Simulation summary

- (100) orthorhombic MgAlB₄ surface in Immm, 6.1 Å thick layer: DFT-r2SCAN work function 4.66 eV
- (010) monoclinic AuAl surface in P2₁/m, 5.2 Å thick layer: DFT-PBE work function 4.27 eV